First-principles data

The (100) surface of tetragonal Co2AgCu in I4/mmm, tetragonal (3.6 Å thin film) was studied in EAM (force field), where its E_surf equals 1.50 J/m2.
The (100) surface of tetragonal Hg5S2Te3 in I-4m2, tetragonal (6.7 Å thin film) was studied in DFT-PBEsol (remark: doubtful: the cell's symmetry or starting geometry may have kept it from a lower structure), where its E_surf equals 0.20 J/m2.
The (10-11) surface of PtAg in R-3m (9.6 Å film) was studied in PET-OMAD-S (machine-learned potential), where its E_surf equals 1.38 J/m2.
The (100) surface of tetragonal BaMnFeP2 in I-4m2, tetragonal (5.7 Å thin film) was studied in r2SCAN+rVV10 (remark: doubtful: it includes the strain energy of another functional's geometry), where its E_surf equals 1.18 J/m2.
The (11-20) surface of trigonal CdHg2ZnS4 in P3m1, trigonal (10.1 Å thin film) was studied in Stillinger-Weber (force field), where its E_surf equals 0.81 J/m2.
The (110) surface of orthorhombic Fr2Ni3Te4 in Fmmm, orthorhombic (5.7 Å thin film) was studied in HISS (remark: doubtful: it includes the strain energy of another functional's geometry), where its E_surf equals 0.56 J/m2.
The (001) surface of orthorhombic Ta6RhPt5 in Immm, orthorhombic (11.8 Å thin film) was studied in DFT (r2SCAN), where its E_surf equals 2.77 J/m2.
The (110) surface of tetragonal Li2O in P4_2/mnm, tetragonal (12.1 Å thin film) was studied in HISS (remark: doubtful: it includes the strain energy of another functional's geometry), where its E_surf equals 0.73 J/m2.
The (110) surface of CaScZnGa in F-43m (4.9 Å film) was studied in DFT (LDA) (remark: doubtful: it includes the strain energy of another functional's geometry), where its E_surf equals 1.02 J/m2.
Within hybrid DFT (HSE06), the (100) surface of tetragonal PdCu8 in I4/mmm, tetragonal (15.3 Å thin film) (remark: doubtful: it includes the strain energy of another functional's geometry) is found to have an E_surf of 1.54 J/m2.
The (010) surface of orthorhombic K2PtSb2 in Cmcm, orthorhombic (14.5 Å thin film) was studied in r2SCAN+D3(BJ)-ATM, where its E_surf equals 0.28 J/m2.
Within hybrid DFT (HSE06), the (110) surface of tetragonal BeCN2 in I-42d, tetragonal (8.1 Å thin film) is found to have an E_surf of 0.23 J/m2.
Within HSE12s, the (010) surface of Ca3Mg2In3 in Immm (7.4 Å film) (remark: doubtful: it includes the strain energy of another functional's geometry) is found to have an E_surf of 0.62 J/m2.
Within MACE-MPA-0 (machine-learned potential), the (001) surface of monoclinic V2W5 in C2/m, monoclinic (6.9 Å thin film) is found to have an E_surf of 3.81 J/m2.
The (101) surface of tetragonal YAg8 in I4/mmm, tetragonal (7.6 Å thin film) was studied in r2SCAN+SOC (remark: doubtful: it includes the strain energy of another functional's geometry), where its E_surf equals 0.99 J/m2.
Within DFT (r2SCAN), the (001) surface of orthorhombic Rh2B in Pnnm, orthorhombic (4.7 Å thin film) is found to have an E_surf of 2.73 J/m2.